Calculated properties

With rev-vdW-DF2, we obtain for the Al(CH3)F2/Pt(111) adsorption system (remark: a bond is so stretched that an adsorbate may be little more than its pieces) a shortest bond from adsorbate Al to surface Pt of 2.41 Å, a shortest bond from adsorbate C to surface Pt of 2.12 Å, a C-H bond length within the adsorbate of 1.10 Å and a Al-F bond length within the adsorbate of 1.67 Å.